Calculated properties

Ag5Zn4 (I4/mmm); r2SCAN; theoretical band gap: 0.0 eV
Ca3Ga3Rh (Imm2, no. 44), spin-orbit: if heavy; anisotropic Eliashberg theory in r2SCAN; superconducting temperature by anisotropic Eliashberg theory in r2SCAN, with any correction for spin-orbit coupling: 0.6 K